| crystal | symmetry | system | functional | remark | result |
|---|---|---|---|---|---|
| trigonal MgLaPd2Ge2 | P-3m1, #164 | (10-10) facet, 15.0 Å film | HSE06 | - | calculated band gap 0.0 eV |
| trigonal MoVC2 | P-3m1, #164 | (10-10) facet, 9.9 Å film | r2SCAN+D3(BJ)-ATM | - | work function 4.6 eV |
| 3R-gallium(II) selenide | - | Ta on the Se site (site 1 of 2), 7.14% Ta | rev-vdW-DF2 | - | lattice constant a 3.837 Å; lattice constant c 22.63 Å; mean distance from the doped site to its 3 nearest neighbours 2.661 Å; change in volume per atom -3.479 % |
| ScIn2N3 | P3m1 | - | PET-MAD-S 1.6 (machine-learned potential) | - | shear modulus (Hill average) 51.16 GPa; Young's modulus (Hill average) 136.3 GPa; elastic constant C11 225.2 GPa; elastic constant C12 100.9 GPa; elastic constant C13 80.83 GPa; elastic constant C33 242.3 GPa |
| hexagonal Al3As2Sb | P63mc, #186 | Sn on the As site (site 1 of 2), 1 in 16 | LDA | doubtful: the k-mesh, or the interpolation on it, may be too coarse | net spin moment of the cell 0.000 μB; largest spin moment on one atom 0.000 μB |
| hexagonal Mo4Co3 | P6/mmm, #191 | - | PET-OMat-S (machine-learned potential) | - | shear modulus (Hill average) 129.2 GPa; Young's modulus (Hill average) 328.7 GPa; elastic constant C11 421.2 GPa; elastic constant C12 164.4 GPa; elastic constant C13 107.7 GPa; elastic constant C33 573.6 GPa |
| monoclinic Sc3Ru2Co | C2/m, #12 | - | GGA-PBEsol | - | density of states within about 0.4 eV of the Fermi level 0.856 states/eV per atom |
| rhombohedral MgZr3 | R-3m, #166 | - | PET-MAD-S 1.6 (machine-learned potential) | - | shear modulus (Hill average) 14.07 GPa; Young's modulus (Hill average) 39.35 GPa; elastic constant C11 105.6 GPa; elastic constant C12 44.41 GPa; elastic constant C13 39.73 GPa; elastic constant C33 120.2 GPa |
| trigonal zinc fluorotitanate | P-31c, #163 | - | AM05 | - | calculated widest gap near the Fermi level 4.514 eV; calculated gap between filled and empty levels 4.514 eV |
| tetragonal Mg3Pt12Ag | P4/mmm, #123 | Li on the Mg site (site 1 of 2), 1 in 6 | SevenNet-l3i5 (machine-learned potential) | - | substitution energy 0.7 eV |
| tetragonal CaRhGa3 | I4mm, #107 | (100) facet, 8.4 Å film | HSE06 | - | calculated band gap 0.0 eV |
| CaY3Bi4 | P2/c | (010) surface, 8.8 Å film | optB88-vdW | - | density of states within about 0.2 eV of the Fermi level 0.435 states/eV per atom |
| orthorhombic V8Ni7Rh | Imm2, #44 | - | PET-OMat-S (machine-learned potential) | - | highest zone-centre vibration of the computed cell 308.8 cm⁻¹ |
| monoclinic Mo2SeTe3 | C2/m, #12 | freestanding sheet, 1 layer | rMS-RPBEl | doubtful: it includes the strain energy of another functional's geometry | formation energy -0.4 eV/atom |
| Cu2AlTeSe2 | Cmc21 | - | r2SCAN+D3(BJ) | - | formation energy -0.4 eV/atom |
| hexagonal NbNi2 | P63/mmc, #194 | - | GGA-PBEsol | - | density 9.327 g/cm³; mean distance to the nearest neighbour 2.471 Å; lattice constant a 4.738 Å; lattice constant c 7.703 Å; mean distance from Ni to its 6 nearest neighbours 2.370 Å |